r2SCAN on HSE06 geometries predicts that the Sn_C-V_C associate in C (Fd-3m, no. 227) (charge -1, spin 1/2, about C2h symmetry, nucleus: C with 4 C at 1.52 to 1.55 Å, 2.41 Å from the atom with the most spin, mean of 4 alike) (remark: in a test radical the isotropic part was over 25% off the all-electron value) has an A_iso(¹³C) of 7.83 MHz and a dipolar ¹³C hyperfine coupling constant T (A∥ = a_iso + 2T) of 1.76 MHz.
r2SCAN on HSE06 geometries predicts that the point defect Ag_Si in 4H-SiC (P6_3mc, no. 186) (4H polytype, charge +1, spin 1, on the hexagonal site of Si, about C1 symmetry, nucleus: C with 4 Si at 1.87 to 1.89 Å, 2.9 Å from the atom with the most spin) (remark: in a test radical the isotropic part was over 25% off the all-electron value) has an A_iso(¹³C) of 8.82 MHz and a dipolar ¹³C hyperfine coupling constant T (A∥ = a_iso + 2T) of 2.54 MHz.